DFT results

LDA run on tetragonal TiIrRhIn (space group I-4m2, tetragonal) finished: formation energy = -0.7 eV/atom
mBEEF run on hexagonal CaPt6B2 (space group P6/mmm, hexagonal) (remark: doubtful: it includes the strain energy of another functional's geometry) finished: formation energy = -0.7 eV/atom
LDA run on rhombohedral Hf2W3Pt (space group R-3m, rhombohedral) (remark: doubtful: it includes the strain energy of another functional's geometry) finished: formation energy = -0.3 eV/atom
HSE06 run on orthorhombic Ru2B (space group Pnnm, orthorhombic) finished: formation energy = 0.0 eV/atom
MACE-MPA-0 (machine-learned potential) run on Ge3Pb11 (space group R3m) finished: formation energy = 0.3 eV/atom
TM run on Hf2MoPt (space group Fm-3m) finished: formation energy = -0.6 eV/atom
MS1 run on tetragonal Al4PAs2Sb (space group P-4m2, tetragonal) finished: formation energy = -0.5 eV/atom
MACE-MPA-0 (machine-learned potential) run on La2Rh4NiPdB2 (space group I4/mmm) finished: formation energy = -0.7 eV/atom
HSE06 run on orthorhombic Ga5PBi3Sb (space group Imm2, orthorhombic) finished: formation energy = -0.1 eV/atom
r²SCAN run on cubic Cs2CuPbF6 (space group Fm-3m, cubic) finished: formation energy = -2.5 eV/atom
BEEF-vdW run on monoclinic In2GeI4 (space group C2/m, monoclinic) (remark: doubtful: it includes the strain energy of another functional's geometry) finished: formation energy = -0.6 eV/atom
PBEsol run on tetragonal ScRuCo2C (space group P4/mmm, tetragonal) finished: formation energy = -0.3 eV/atom
PBEsol run on rhombohedral Nb2Si3C5 (space group R3m, rhombohedral) finished: formation energy = 0.0 eV/atom
r²SCAN run on monoclinic Na2LaSbTe4 (space group P2/m, monoclinic) finished: formation energy = -1.1 eV/atom
MS-B86bl run on V6Mn4CoPd (space group I4/mmm) (remark: doubtful: it includes the strain energy of another functional's geometry) finished: formation energy = -0.2 eV/atom
RPA@r2SCAN run on cubic WCr2 (space group Fd-3m, cubic) finished: formation energy = 0.1 eV/atom
rev-vdW-DF2 run on Ag2ZnSiSe4 (space group Pmn21) (remark: doubtful: it includes the strain energy of another functional's geometry) finished: formation energy = -0.3 eV/atom
r2SCAN+SOC run on hexagonal ZrTaNb4N6 (space group P-6m2, hexagonal) finished: formation energy = -1.4 eV/atom
WC run on monoclinic Lu2TiO5 (space group C2/c, monoclinic) (remark: doubtful: it includes the strain energy of another functional's geometry) finished: formation energy = -3.5 eV/atom
HSE06 run on tetragonal YZr2Ni (space group P4mm, tetragonal) finished: formation energy = -0.2 eV/atom
HSE06 run on AgCuZnSiSe4 (space group I-4) finished: formation energy = -0.5 eV/atom
PBEsol run on tetragonal FePdPt2 (space group P4/mmm, tetragonal) finished: formation energy = -0.2 eV/atom
HSE06 run on monoclinic In3GaAsN2Sb (space group Cm, monoclinic) (remark: doubtful: it includes the strain energy of another functional's geometry) finished: formation energy = 0.1 eV/atom
r2SCAN+SOC run on tetragonal HfZr2CN2 (space group I4mm, tetragonal) finished: formation energy = -1.7 eV/atom